MoCrGa$_2$O$_6$ (No. 15) by r2SCAN+U (remark: without LO-TO splitting) → highest Γ-point phonon frequency 736 cm^-1
Mg2VO4 (I41/amd) by PBEsol+U → maximum polar-mode LO frequency ω$_{LO}$ 815 cm^-1
SrAu2 (Imma) by PBEsol + spin-orbit coupling → energy of the highest-frequency phonon mode 18 meV
ZnHgTe$_2$ (No. 33), T/K = 300 by r2SCAN+rVV10 → phonon frequency below which 50% of the heat is carried for a grain size of 100 nm 35 cm^-1, phonon frequency below which 90% of the heat is carried for a grain size of 100 nm 82 cm^-1